Simulation summary

GaBP2 (P3m1), -1% uniaxial strain along [1-100]
functional: PBEsol
energy difference ΔE with respect to the unstrained lattice: 1.018 meV atom⁻¹
σ (uniaxial, tension positive): -2.057 GPa

SnGe8Pb3 (Pmm2)
functional: PBEsol
lowest optical-branch frequency at the BZ center (negative for an imaginary mode): 10.36 cm-1

Al5P4As (R3m), on the lattice of Ga5P4As
functional: PBEsol
calculated Eg: 1.15 eV

CoCu5 (P4/mmm), +2.25% uniaxial strain along [001]
functional: HSE06
remark: doubtful: the result may have an error that comes from the set-up or the analysis
lowest optical-branch frequency at the BZ center (negative for an imaginary mode): -131.5 cm-1

HfPt3B (Pm-3m), on the lattice of HfRh3B
functional: HSE06
remark: without LO-TO splitting
ω_max(Γ): 632 cm-1

LaHf2CoIr (Cmcm)
functional: MACE-MPA-0 (machine-learned potential)
lowest optical-branch frequency at the BZ center (negative for an imaginary mode): 24.08 cm-1

BeNaAgSiSe4 (I-4), -1.6% uniaxial strain along [110]
functional: MACE-MPA-0+D3(BJ) (machine-learned potential)
volume per atom: 21.8 Å³/atom

BaSrZnSeO6 (F-43m)
functional: HSE06
formation energy per atom: -1.79 eV per atom

AuPO4 (I-4)
functional: HSE06
volume per atom: 12.7 Å³/atom

AuGeSb (P3m1), on the lattice of AuGeAs
functional: LDA
near-Fermi-level density of states (DOS, window half-width ≈ 0.2 eV): 0.369 states/eV per atom
average vF: 12.23 10⁵ m/s

BaFeSO6 (P312)
functional: r2SCAN+rVV10
remark: doubtful
hole eff. mass (directional harmonic avg.): 3.013 m_0

Ga2AlP2Sb (I-4m2)
functional: AM05
remark: doubtful: it includes the strain energy of another functional's geometry
formation energy per atom: -0.30 eV per atom